r²SCAN run on AsMnPdPt4 (P4/mmm), neutral Pt-on-Pd antisite (Pt(Pd)), vs. pure elements, 28 atoms/cell finished: ΔEf = 0.01 eV
PET-OMat-S (machine-learned potential) run on C4Mg3N8Zn (R-3m) finished: formation enthalpy = -0.55 eV per atom
HSE run on (010)-oriented Au2Ca2GaMg3 surface (Cm), film 8.7 angstroms in thickness (remark: doubtful: it includes the strain energy of another functional's geometry) finished: E_surf = 0.89 J m⁻²
HSE run on (010)-oriented Ga3InN2Sb2 surface (Cm), film 5.7 angstroms in thickness finished: VBM depth below vacuum = 5.29 eV